## Si(111), with one F on each top Si atom, etch step (*Si)3Si• + HBr(g) → (*Si)3SiBr + H(g) (the dangling bond taking Br from HBr), 1.15 nm² cell
transition-state theory on HSE06-D3(BJ)//r²SCAN+rVV10 with a ωB97M-V cluster correction results
remark: r2SCAN+rVV10 missed its lab check on barriers; semilocal DFT tends to lower or remove radicals' barriers
log10 of the reaction rate per free site (s⁻¹) from the gas at 1 Torr and 25 °C: -3.4
log10 of the reaction rate per free site (s⁻¹) from the gas at 1 Torr and 250 °C: -0.1
log10 of the reaction rate per free site (s⁻¹) from the gas at 1 Torr and 600 °C: 1.8
log10 of the rate constant (s⁻¹) from the adsorbed state at 25 °C: 1.6
log10 of the rate constant (s⁻¹) from the adsorbed state at 250 °C: 6.6
log10 of the rate constant (s⁻¹) from the adsorbed state at 600 °C: 9.3

## α-cristobalite SiO2(101) with a single-silanol density of 4.9 × 10^14 cm⁻², etch step (*NH)(*O)2SiF + CH3F(g) → (*O)2SiF2···*NH(CH3) (CH3F adding across the Si-N back bond; NH in place of one of the site's O neighbours), lateral cell area of 1.63 nm²
transition-state theory on RPBE//r²SCAN+rVV10 results
remark: r2SCAN+rVV10 missed its lab check on barriers
log10 of the reaction rate per free site (s⁻¹) from the gas at 1 Torr and 25 °C: -46.1
log10 of the reaction rate per free site (s⁻¹) from the gas at 1 Torr and 250 °C: -25.6
log10 of the reaction rate per free site (s⁻¹) from the gas at 1 Torr and 600 °C: -14.5